Simulation summary

Crystal; Case; Method; Remark; Reaction barrier with respect to the adsorbed initial state [eV]; ΔE_TS (vs. separated reactants) [eV]; Reverse energy barrier from the product state before desorption [eV]
α-cristobalite SiO2(101) with 4.9 NH2 per nm²; reaction N-H* + AlMe3 → N-AlMe2* + CH4 (first ligand exchange), 1.63 nm² cell; RPBE//r2SCAN+rVV10; "r2SCAN+rVV10 missed its lab check on barriers; the surface is metastable, as it has a lower form"; 1.18; 0.54; 1.27